Compound  System  Functional  Metastable trap level E_t − E_v (−/2−) [eV]  Metastable trap level E_t − E_v (2−/3−) [eV]
baddeleyite-type hafnium oxide  Sn-Lu pair (Sn_Hf–Lu_Hf)  r2SCAN  4.24  3.78